Computed values

Formula; Symmetry; System; Functional; Remark; Result
HfO₂; Pca2₁, no. 29; complex formed by Hf-site Ti and Hf-site Mg, charge -1, spin 1/2, about C1 symmetry, nucleus: Ti with 7 O at 1.78 to 2.52 Å, part of the defect, 3.53 Å from the atom with the most spin; r2SCAN on HSE06 geometries; "transition-metal guests' couplings missed their lab check; this charge is never the stable one; the electron may be partly the host's own; in a test radical the isotropic part was over 25% off the all-electron value"; "A_iso(⁴⁷Ti) 0.09 MHz; ⁴⁷Ti anisotropic hyperfine coupling b (A∥ = a + 2b) -0.08 MHz"
HfZrO4; Pc; C on O's site next to Ti on Hf's site, polar orthorhombic phase, Hf and Zr in alternate (001) planes, charge -1, spin 1/2, on the O site with 2 Hf and 1 Zr at a mean 2.11 Å, about C1 symmetry, nucleus: Ti with 1 C at 1.90 Å and 6 O at 2.06 to 2.42 Å, part of the defect, 1.9 Å from the atom with the most spin; DD-PBE0 on HSE06 geometries; "transition-metal guests' couplings missed their lab check; this charge is never the stable one; much of the isotropic part may be the PAW potential's error; the orbital term is left out, and may be large"; A_iso(⁴⁷Ti) 2.74 MHz
monoclinic ZrO2; P21/c; N on O's site next to Ti on Zr's site, charge 0, spin 1/2, on the O site with 3 Zr at a mean 2.09 Å, about C1 symmetry, nucleus: Ti with 6 O at 1.86 to 2.35 Å and 1 N at 1.96 Å, part of the defect, 1.96 Å from the atom with the most spin; PBEsol on HSE06 geometries; "transition-metal guests' couplings missed their lab check; this charge is never the stable one; much of the isotropic part may be the PAW potential's error; the orbital term is left out, and may be large"; A_iso(⁴⁷Ti) 3.36 MHz
rock salt MgO; -; complex formed by Mg-site Ti and Mg-site Ga, charge 0, spin 1/2, about C2v symmetry, nucleus: Ti with 6 O at 2.05 to 2.34 Å, part of the defect and with the most spin; DD-PBE0 on HSE06 geometries; "transition-metal guests' couplings missed their lab check; this charge is never the stable one; much of the isotropic part may be the PAW potential's error; the orbital term is left out, and may be large"; A_iso(⁴⁷Ti) 36.7 MHz